Computed values

When the reaction [C8H17O3P]H* + Hf(NMe2)4 → [C8H17O3P]Hf(NMe2)3* + HNMe2 (Hf(NMe2)4 = tetrakis(dimethylamido)hafnium) at a full inhibitor layer of octylphosphonic acid (bound by OctPO3H2 + OH* → PC8H18O3* + H2O; 4.1 per nm²) on amorphous SiO2 with 4.1 OH/nm² (cell footprint 1.45 nm², gas pressure set to 10 Pa) is calculated with transition-state theory on ωB97M-V//r²SCAN+rVV10 (remark: not checked against measurements; one patch of a glass that a learned potential made; the slab has a lower form; with estimated vibrations), the Arrhenius activation energy of the reaction from the adsorbed state at 250 °C is 1.55 eV, the log10 of the first-order rate constant for reaction of the adsorbed species, in s⁻¹, at 250 °C is -5.0 and the log10 of the reactive uptake coefficient at 250 °C is -16.0.

We ran transition-state theory on rev-vdW-DF2//r²SCAN+rVV10 on the reaction AlH3(NMe3) → AlH3* + NMe3* (AlH3(NMe3) = trihydrido(trimethylamine)aluminium) on TiN (100), bare (cell footprint 1.16 nm², gas pressure set to 10 Pa) (remark: this method missed its lab check on sticking probabilities; a lower path may exist; its electronic state is in doubt; the saddle may be that of another motion) and found that its Arrhenius activation energy of the reaction from the adsorbed state at 250 °C is 0.52 eV, its log10 of the first-order rate constant for reaction of the adsorbed species, in s⁻¹, at 250 °C is 8.9, its log10 of the back-reaction rate constant in s⁻¹ at 250 °C is 7.2 and its log10 of the site-normalized forward reaction rate in s⁻¹ at 250 °C, treating the reaction as irreversible is 4.4.

When the reaction HfCl4 → HfCl3* + Cl* at a full inhibitor layer of octylphosphonic acid (bound by OctPO3H2 → PC8H18O3* + ½ H2; 5.7 per nm²) on bare Ru(0001) surface (cell footprint 1.57 nm², gas pressure set to 10 Pa) is calculated with transition-state theory on optB88-vdW//r²SCAN+rVV10 (remark: not checked against measurements; from a constrained structure, not a true saddle; includes a rearrangement of the surface; with estimated vibrations), the Arrhenius activation energy of the reaction from the adsorbed state at 250 °C is 3.89 eV, the log10 of the first-order rate constant for reaction of the adsorbed species, in s⁻¹, at 250 °C is -25.5 and the log10 of the reactive uptake coefficient at 250 °C is -38.1.

When the reaction Ru(CO)3(dmbd·H)* + H2 → Ru(CO)2(dmbd·H)(H2)* + CO on amorphous WO3 with 4.1 OH per nm² (a model of tungsten's native oxide), carrying the product of O-H* + Ru(dmbd)(CO)3 → O-Ru(CO)3(dmbd·H)* (cell footprint 1.46 nm², gas pressure set to 10 Pa) is calculated with transition-state theory on HSE06-D3(BJ)//r²SCAN+rVV10 (remark: not checked against measurements; one patch of a glass that a learned potential made; the ligand could probably leave far faster unaided; the saddle may be that of another motion; with estimated vibrations), the Arrhenius activation energy of the reaction from the adsorbed state at 250 °C is 1.37 eV, the log10 of the first-order rate constant for reaction of the adsorbed species, in s⁻¹, at 250 °C is 1.3, the log10 of the back-reaction rate constant in s⁻¹ at 250 °C is 8.5 and the log10 of the reactive uptake coefficient at 250 °C is -11.3.

We ran transition-state theory on HSE06-D3(BJ)//r²SCAN+rVV10 on the reaction O-H* + HfCpCl3 → O-Hf(C5H5)Cl2* + HCl (HfCpCl3 = trichloro(cyclopentadienyl)hafnium) at a full inhibitor layer of (dimethylamino)trimethylsilane (bound by SiMe3(NMe2) + H* → SiC3H9* + C2H7N; 2.5 per nm²) on amorphous HfO2 with 6.7 OH/nm² (cell footprint 1.19 nm², gas pressure set to 10 Pa) (remark: not checked against measurements; from a constrained structure, not a true saddle; one patch of a glass that a learned potential made; with estimated vibrations) and found that its Arrhenius activation energy of the reaction from the adsorbed state at 250 °C is 1.54 eV and its log10 of the reactive uptake coefficient at 250 °C is -13.6.

When the reaction SiMe2Cl2 → SiC2H6Cl* + Cl* (SiMe2Cl2 = dichlorodimethylsilane) on bare Cu(111) surface (cell footprint 0.88 nm², gas pressure set to 10 Pa) is calculated with transition-state theory on optB88-vdW//r²SCAN+rVV10 (remark: r2SCAN+rVV10 missed its lab check on sticking probabilities), the Arrhenius activation energy of the reaction from the adsorbed state at 250 °C is 0.95 eV, the log10 of the first-order rate constant for reaction of the adsorbed species, in s⁻¹, at 250 °C is 3.3, the log10 of the back-reaction rate constant in s⁻¹ at 250 °C is 1.3 and the log10 of the site-normalized forward reaction rate in s⁻¹ at 250 °C, treating the reaction as irreversible is -4.3.

When the reaction O-H* + RuO4 → O-RuO3(OH)* on amorphous Al2O3 with 7.2 OH per nm² (1.11 nm² cell, gas at 10 Pa) is calculated with transition-state theory on optB88-vdW//r²SCAN+rVV10 (remark: r2SCAN+rVV10 missed its lab check on sticking probabilities; includes a surface proton's move; one patch of a glass that a learned potential made; the slab has a lower form), the Arrhenius activation energy of the reaction from the adsorbed state at 250 °C is 1.41 eV, the log10 of the first-order rate constant for reaction of the adsorbed species, in s⁻¹, at 250 °C is -1.7 and the log10 of the site-normalized forward reaction rate in s⁻¹ at 250 °C, treating the reaction as irreversible is -6.2.

We ran transition-state theory on r²SCAN+rVV10 on the reaction C6H15O3Si* + H2 → Si(nPr)(OMe)3 + H* at a full inhibitor layer of trimethoxy(propyl)silane (bound by Si(nPr)(OMe)3 → SiC6H15O3* + ½ H2; 1.8 per nm²) on bare Pt(111) (1.67 nm² cell, gas at 10 Pa) (remark: this method missed its lab check on layers' densities and losses; the saddle may be that of another motion) and found that its Arrhenius activation energy of the reaction from the adsorbed state at 250 °C is 0.19 eV, its log10 of the pre-exponential factor for the reaction from the adsorbed state in s⁻¹ at 250 °C is 11.7, its log10 of the first-order rate constant for reaction of the adsorbed species, in s⁻¹, at 250 °C is 9.9, its log10 of the back-reaction rate constant in s⁻¹ at 250 °C is 3.5 and its log10 of the reactive uptake coefficient at 250 °C is -3.5.

We ran transition-state theory on optB88-vdW//r²SCAN+rVV10 on the reaction O-H* + Ru(tmm)(CO)3 → O-Ru(CO)3(tmm·H)* (Ru(tmm)(CO)3 = tricarbonyl(trimethylenemethane)ruthenium) at a full inhibitor layer of (dimethylamino)trimethylsilane (bound by SiMe3(NMe2) + H* → SiC3H9* + C2H7N; 2.3 per nm²) on hydroxylated rutile SnO2(110), with 4.7 terminal OH and 4.7 bridging OH per nm² (cell footprint 1.29 nm², gas pressure set to 10 Pa) (remark: not checked against measurements; from a constrained structure, not a true saddle; other bonds change too; sensitive to the slab's thickness; with estimated vibrations) and found that its Arrhenius activation energy of the reaction from the adsorbed state at 250 °C is 3.45 eV, its log10 of the first-order rate constant for reaction of the adsorbed species, in s⁻¹, at 250 °C is -20.4 and its log10 of the reactive uptake coefficient at 250 °C is -34.1.

When the reaction Ru(cymene)(chd·H)* + H2 → RuH(cymene)* + chd·H2 on Si(100)-(2×1), with one H on each dimer atom, carrying the product of Si-H* + Ru(cymene)(chd) → Si-Ru(cymene)(chd·H)* (1.18 nm² cell, gas at 10 Pa) is calculated with transition-state theory on rev-vdW-DF2//r²SCAN+rVV10 (remark: not checked against measurements; a lower path may exist; the precursor's own reaction is doubtful; the saddle may be that of another motion), the Arrhenius activation energy of the reaction from the adsorbed state at 250 °C is 1.04 eV, the log10 of the first-order rate constant for reaction of the adsorbed species, in s⁻¹, at 250 °C is 2.2, the log10 of the back-reaction rate constant in s⁻¹ at 250 °C is 4.7 and the log10 of the reactive uptake coefficient at 250 °C is -9.8.

When the reaction MoOCl3* + H2 → MoHOCl2* + HCl on amorphous MoO3 with 4.1 OH per nm² (a model of molybdenum's native oxide), carrying the product of MoOCl4 → MoOCl3* + Cl* (cell footprint 1.46 nm², gas pressure set to 10 Pa) is calculated with transition-state theory on optB88-vdW//r²SCAN+rVV10 (remark: not checked against measurements; a higher saddle may lie on the way; a lower path may exist; one patch of a glass that a learned potential made; the precursor's own reaction is doubtful), the Arrhenius activation energy of the reaction from the adsorbed state at 250 °C is 1.42 eV, the log10 of the first-order rate constant for reaction of the adsorbed species, in s⁻¹, at 250 °C is -5.0, the log10 of the back-reaction rate constant in s⁻¹ at 250 °C is 9.4 and the log10 of the reactive uptake coefficient at 250 °C is -16.8.

We ran transition-state theory on rev-vdW-DF2//r²SCAN+rVV10 on the reaction [C8H17O3P]H* + MoO2Cl2 → [C8H17O3P]MoO2Cl* + HCl at a full inhibitor layer of octylphosphonic acid (bound by OctPO3H2 + NH2* → PC8H18O3* + NH3; 4.3 per nm²), less one molecule per cell, on amorphous Si3N4 with 4.3 NH2 and 4.3 NH per nm² (1.16 nm² cell, gas at 10 Pa) (remark: not checked against measurements; an unconfirmed saddle; its edge-sharing tetrahedra may be unusually reactive; one patch of a glass that a learned potential made; the reference layer relaxed to a lower form; the slab has a lower form; with estimated vibrations) and found that its Arrhenius activation energy of the reaction from the adsorbed state at 400 °C is 0.56 eV, its log10 of the first-order rate constant for reaction of the adsorbed species, in s⁻¹, at 400 °C is 7.5 and its log10 of the reactive uptake coefficient at 400 °C is -6.7.